HfSnO4 in Cmmm was studied in DFT (r2SCAN), where its Fröhlich electron–LO-phonon coupling constant α for the conduction band equals 1.47, its electron Fröhlich polaron binding energy E_pol equals 113.3 meV, its Fröhlich polaron mass for electrons equals 0.479 m₀, its dimensionless Fröhlich parameter α (holes) equals 3.25, its large hole polaron binding energy equals 257.0 meV and its phonon-renormalized hole mass (Fröhlich polaron) equals 3.601 m₀.
AgZn2AlSe4 in I-4 was studied in r2SCAN+rVV10, where its Fröhlich electron–LO-phonon coupling constant α for the conduction band equals 0.37, its electron Fröhlich polaron binding energy E_pol equals 11.9 meV, its Fröhlich polaron mass for electrons equals 0.152 m₀, its dimensionless Fröhlich parameter α (holes) equals 0.80, its large hole polaron binding energy equals 25.51 meV and its phonon-renormalized hole mass (Fröhlich polaron) equals 0.732 m₀.
Within r2SCAN+rVV10, Ga2TeS2 in I41md is found to have a Fröhlich electron–LO-phonon coupling constant α for the conduction band of 0.67, an electron Fröhlich polaron binding energy E_pol of 21.7 meV, a Fröhlich polaron mass for electrons of 0.453 m₀, an average LO phonon energy of 32 meV and an ε_static (polaron model input) of 8.6.